Computed values

At the HSE06 level, Cu3Dy3Sb4 [I-43d] (remark: 4f levels left out) shows a calculated direct band gap of 0.67 eV and a calculated band-gap energy (incl. SOC) of 0.50 eV.
According to HSE06, InLaP2S6 [P2_1] has a calculated direct band gap of 2.54 eV and a calculated band-gap energy (incl. SOC) of 2.37 eV.
According to HSE06, FeHg3S4 [Pmm2] has a calculated direct band gap of 1.21 eV.
At the HSE06 level, Ru2SrH6 [Pnma] shows a calculated direct band gap of 1.86 eV and a density of 6.24 g/cm3.
At the HSE06 level, ordered Hf0.3Ti0.7O2 [P2/c] shows a calculated direct band gap of 4.44 eV, a calculated band-gap energy (incl. SOC) of 4.42 eV, a density of 6.23 g/cm3 and an energy relative to the most stable decomposition products of 28 meV atom⁻¹.
At the HSE06 level, Y2TeO6 [P321] shows a calculated direct band gap of 5.32 eV.
According to HSE06, RaSiO3 [P63/mmc] has a calculated direct band gap of 6.26 eV.
According to HSE06, ZnSi2PN5 [P2_1] has a calculated direct band gap of 4.98 eV.